DFT results

## RbAu (Fm-3m)
r²SCAN results
density: 5.57 g/cm³
energy above competing phases: 79 meV/atom
cohesive energy: 2.33 eV/atom
expt.: RbAu (CsCl type, Pm-3m): density 6.78 g/cm³